Computed values

## YCu4In (F-43m), Ga_{In}, 1 in 4
r²SCAN results
theoretical HOMO-LUMO gap: 0.000 eV

## FeSeO4 (Pmn2_1)
evGW0@r2SCAN results
remark: not the ground state
theoretical HOMO-LUMO gap: 2.042 eV

## WMo3S6Te2 (P3m1), Fe_{Mo} (site 1 of 3), 1 in 9
EV93 results
theoretical HOMO-LUMO gap: 0.000 eV

## Y8S7 (I4/mmm)
HSE results
theoretical HOMO-LUMO gap: 0.000 eV

## InGa2PAs2 (P3m1), V_{In}[0] (site 1 of 2), 36-atom cell
GGA-PBEsol results
theoretical HOMO-LUMO gap: 0.000 eV

## TaNb3AsP3 (C2), Se substituting for P (next to 4 Nb and 2 Ta), 16.7% Se
r2SCAN+rVV10 results
theoretical HOMO-LUMO gap: 0.000 eV

## Ba3OS2 (P-3m1), neutral Ba vacancy (next to 3 O and 3 S), 24-atom cell
DD-r2SCANH results
theoretical HOMO-LUMO gap: 0.000 eV
net spin magnetic moment per cell: 2 Bohr magnetons
largest local magnetic moment (spin contribution): 0.221 Bohr magnetons

## Fr4IrO4 (C2/m), neutral O vacancy, 36-atom cell
HSE results
remark: not the ground state
theoretical HOMO-LUMO gap: 1.024 eV
net spin magnetic moment per cell: 10 Bohr magnetons
largest local magnetic moment (spin contribution): 1.426 Bohr magnetons

## HgS (P4_2/mnm), S_{Hg}[0], 32-atom cell
M06-HF results
theoretical HOMO-LUMO gap: 5.012 eV

## CdZnO2 (P2)
WC results
theoretical HOMO-LUMO gap: 0.055 eV

## Mo2S3Te (P2/m), Te_{i}[0], 24-atom cell
optB86b-vdW results
remark: doubtful: the cell, or its vacuum, may be too small for this result
theoretical HOMO-LUMO gap: 0.000 eV

## Nb2Ir2GaBi (Fdd2), Fe substituting for Ir, 1 in 8
SCAN+rVV10 results
theoretical HOMO-LUMO gap: 0.000 eV

## In4Al2NP5 (Pm), Cd substituting for Al (site 2 of 2), 1 in 4
r²SCAN results
theoretical HOMO-LUMO gap: 0.000 eV

## CdHg4Se3Te2 (Cm), Te_{Se}[0] (site 2 of 3), 30-atom cell
r2SCAN+D3(BJ) results
theoretical HOMO-LUMO gap: 0.000 eV

## KNa2Ag3P2 (R-3m), Pb_{Ag}, 1 in 12
AM05 results
theoretical HOMO-LUMO gap: 0.000 eV

## Ti2TeSe6, Po_{Te} in a sheet, 1 in 5
GGA-PBEsol results
theoretical HOMO-LUMO gap: 0.181 eV
theoretical largest eigenvalue gap in the neighborhood of the Fermi level: 0.297 eV

## c-TiS2
rVV10 results
theoretical HOMO-LUMO gap: 0.000 eV

## LaF2I (R-3m), V_{F}[0] (6-fold site), 32-atom cell
PBE0-1/3 results
theoretical HOMO-LUMO gap: 2.767 eV
net spin magnetic moment per cell: 1 Bohr magnetons
largest local magnetic moment (spin contribution): 0.071 Bohr magnetons

## BeAcGeH (P3m1), Ge_{Be}[0], 36-atom cell
DD-RSH-CAM results
theoretical HOMO-LUMO gap: 0.079 eV

## In3Al3N4P2 (P1), Ge_{P} (next to 4 Al), 1 in 4
r2SCAN+D3(BJ)-ATM results
remark: doubtful: the moment doesn't fit the electron count, so bands are partly filled on this k-mesh
theoretical HOMO-LUMO gap: 0.000 eV

## orthorhombic PdSe2 (Pbca), Re substituting for Pd, 1 in 8
HSE results
theoretical HOMO-LUMO gap: 0.000 eV

## Ga2B5P6Sb (R3m), neutral Ga vacancy (4-fold site), 42-atom cell
r²SCAN results
theoretical HOMO-LUMO gap: 0.000 eV

## InAlB4N6 (P3m1), Pb_{Al}, 1 in 4
r²SCAN results
theoretical HOMO-LUMO gap: 0.000 eV

## HfO2 (P4_2/nmc), Re_{Hf}, 1 in 16
r2SCANh results
theoretical HOMO-LUMO gap: 1.577 eV
net spin magnetic moment per cell: 1 Bohr magnetons
largest local magnetic moment (spin contribution): 0.595 Bohr magnetons

## ZrTe5 (Cmcm)
r²SCAN results
theoretical HOMO-LUMO gap: 0.000 eV

## Mg3Cd3S4Te2 (P3m1), Sb_{Te} (next to 3 Cd and 1 Mg), 1 in 8
r²SCAN results
remark: doubtful: the moment doesn't fit the electron count, so bands are partly filled on this k-mesh
theoretical HOMO-LUMO gap: 0.000 eV

## CdHg3Se4 (I-42m), In_{Cd}, 1 in 4
LDA results
theoretical HOMO-LUMO gap: 0.000 eV

## SnGe5Si2 (Pm), neutral Ge-on-Sn antisite, 32-atom cell
LDA results
remark: doubtful: the k-points may have missed a band edge, or a crossing of bands
theoretical HOMO-LUMO gap: 0.100 eV

## In3Ga3S2Se4 (P3m1), Cl substituting for Se (site 1 of 4), 1 in 12
r2SCAN+D3(BJ)-ATM results
theoretical HOMO-LUMO gap: 0.000 eV

## InSiTe3 (P-31m), Mo_{Te}, 1 in 18
HSE results
theoretical HOMO-LUMO gap: 0.120 eV
largest local magnetic moment (spin contribution): 1.752 Bohr magnetons

## Si2Se, Bi_{Se} in a sheet, 1 in 16
r²SCAN results
theoretical HOMO-LUMO gap: 0.180 eV

## Ta5S8, W_{Ta} (site 1 of 3) in a sheet, 1 in 10
vdW-DF2 results
theoretical HOMO-LUMO gap: 0.000 eV